| Compound | Space group | Case | Functional | Surface energy [J/m²] |
|---|---|---|---|---|
| WGeSi | #107 | (100) surface plane, 6.5 Å slab | MACE-MPA-0 (machine-learned potential) | 2.2 |